DFT results

Formula  Space group  Method  Phonon thermal conductivity κ<sub>ph</sub> in the direction where it is highest, from the Boltzmann equation with r2SCAN at 300 K [W m-1 K-1]  r2SCAN gain in phonon thermal conductivity at 300 K with all elements monoisotopic [%]
GeSi  No. 4  r2SCAN meta-GGA  34.69  8.4